According to PBEsol, Nb5CrMn4 (P4/mmm, tetragonal) has a DOS within ~0.2 eV of EF of 0.625 states/eV per atom, a spin polarisation near the Fermi level of -7.55 % and a maximum atom-resolved spin moment of 0.224 μB. At the HSE06 level, SrCF (C2/m, monoclinic) (biaxial ε∥ = -4.5%, (001) plane) shows an average electron effective mass of 0.84 m_0. At the r2SCAN level, FeCo3 (Pmmn) shows a total magnetic moment per atom of 1.15 μB/atom. According to PBEsol, RuCoNiCu2Al5 (Amm2) (-1.2% uniaxial strain along [001]) has an a of 2.996 Å, a lattice constant b of 4.071 Å, a unit-cell edge length c of 20.17 Å, a density of 6.488 g/cm³, an average nearest-neighbor distance of 2.493 Å and a minimum distance from Co to its nearest neighbors of 2.434 Å. According to r2SCAN, BaSb (P6_3/mmc, hexagonal) has a volume of 42.9 Å3/atom. According to PBEsol+DMFT, MnFeGe (P6_3/mmc, hexagonal) (under an applied pressure of 6 GPa) has a largest persistent d-electron local moment in the paramagnet of 2.509 μB and a max. instantaneous d moment of 2.916 μB. According to LAK, KTlMnSnI6 (R3, rhombohedral) (fixed TlAgMnSnI6 cell) has a theoretical band gap of 1.74 eV. According to PBEsol+SOC, DyPtSb (I-4m2, tetragonal) (-1% strain applied along the [001] axis) has a DOS within ~0.4 eV of EF of 1.841 states/eV per atom, a maximum atom-resolved spin moment of 4.632 μB and a maximum absolute site-resolved orbital moment m_orb of 2.572 μB. At the HSE06+D3(BJ) level, Y4Bi2Se9 (P-1, triclinic) (fixed Bi2Sb4Se9 cell) (remark: doubtful) shows an average electron effective mass of 0.57 m_0. According to evGW0@r2SCAN, Al3PAs2 (I-4m2) (on the lattice of Ga3PAs2) has a theoretical band gap of 2.23 eV. At the PBEsol level, PbMgLa2O5 (Immm) shows a lowest q = 0 optical phonon frequency ν_opt (minus sign if imaginary) of -110.6 cm-1. At the PET-OMat-S (machine-learned potential) level, Ru2HfVN4 (R3m, rhombohedral) shows a polycrystalline shear modulus in the Voigt-Reuss-Hill approximation of 61.90 GPa, a VRH Young's modulus of 170.5 GPa, a C11 of 449.5 GPa, a C12 of 230.4 GPa, a C13 of 140.6 GPa and a C33 of 273.0 GPa.